Calculated properties

Task: estimate the PBEsol result for randomly placed interstitial N atoms in Mo (space group Im-3m) (3.0 per 100 lattice sites).
Answer: density of states at the Fermi level 0.64 states/(eV atom)

Q: What does PBEsol on rescaled r2SCAN geometries give for an unsupported 1.04-nm-thick nanosheet with (100) faces, made of RuAl (space group Pm-3m) (7-atomic-layer slab, Al termination on both surfaces, ordered F overlayer adsorbed on the upper one at a coverage of 5.6 atoms/nm²)?
A: The Fermi-level DOS normalized per conductor atom is 0.667 states/(eV atom).